Calculated properties

- Si in Fd-3m, vanadium on the silicon site at the undissociated 60° dislocation, Burgers vector 1/2⟨110⟩, line along ⟨110⟩, glide plane (111), core structure: glide set, with a 5/7 ring and its core atoms paired along the line, one defect per 15.4 Å of line: r2SCAN meta-GGA nearest-neighbor distance of V in bulk, q = -1 2.43 Å, Lowdin charge of V, bulk defect in charge state -1 0.72 e, Hirshfeld-projected atomic moment of vanadium in the bulk for defect charge -1 1.90 Bohr magnetons